niobium oxide dibromide (NbOBr₂) in P2, no. 3, gap: HSE06, wavelength: 589, thickness: 500 / r2SCAN / calculated Kane energy of the transition across the least direct gap 0.00 eV
NaCa₄(BO₃)₃ in Ama2, no. 40 / a learned potential, harmonic, on a structure that the potential relaxed and DFT didn't / lowest optical phonon at Γ (negative if imaginary) by a learned potential 46 cm⁻¹ / highest phonon at Γ without the LO shift by a learned potential 1332 cm⁻¹ / lowest phonon among the waves that double the cell (negative if imaginary) by a learned potential -48 cm⁻¹ / most imaginary phonon (negative, or 0 if there is none) by a learned potential -48 cm⁻¹ / top of the phonon spectrum by a learned potential 1409 cm⁻¹
Cs₃Na₂GeP₃ in P6̄2m, no. 189, temperature: 300 / Boltzmann equation in PET-MAD, on a structure that the potential relaxed and DFT didn't / mean lattice thermal conductivity at 300 K by the Boltzmann equation in a learned potential 1.47 W/(m K) / lattice thermal conductivity in its best direction at 300 K by the Boltzmann equation in a learned potential 1.55 W/(m K) / lattice thermal conductivity in its worst direction at 300 K by the Boltzmann equation in a learned potential 1.31 W/(m K) / ratio of the best direction's lattice thermal conductivity to the worst's at 300 K by the Boltzmann equation in a learned potential 1.19 / mean lattice thermal conductivity with one isotope of each element at 300 K by the Boltzmann equation in a learned potential 1.48 W/(m K) / mean width of the phonons, as a share of their frequency, at 300 K by the Boltzmann equation in a learned potential 3.6 %
LiReN2 in P63/mmc / r2SCAN+rVV10 / energy of formation -0.71 eV/atom
CaZn4Ga2Ge2 in P4/mmm / r2SCAN / calculated band gap 0.00 eV
alpha-hafnium nitride iodide / HSE06, on the structure from r2SCAN+D4 / electronic permittivity in HSE06 5.25
Sc2TcCu in Fm-3m / phonons alone in r2SCAN, at 300 K / mean free path of electrons at 300 K 12.6 nm
Rb₂LiLaF₆ in Fm3̄m, no. 225 / r2SCAN / density 4.25 g/cm³ / energy above competing phases 88 meV/atom / cohesive energy 4.75 eV/atom